[PBEsol on HSE06 geometries] cubic yttrium(III) oxide (#206), Zr_Y–Ca_Y, charge -1, spin 1/2, on the Y site with 6 O at a mean 2.28 Å and the Y site with 6 O at a mean 2.28 Å, about C1 symmetry, nucleus: Y with 6 O at 2.27 to 2.33 Å, 3.82 Å from the atom with the most spin (remark: hardly checked against measurements for such a metal; the orbital term is left out, and may be large; the isotropic part lacks core polarization): isotropic hyperfine constant a of yttrium-89 = -24.1 MHz, axial component b of the ⁸⁹Y hyperfine tensor (where A∥ = a + 2b) = -1.11 MHz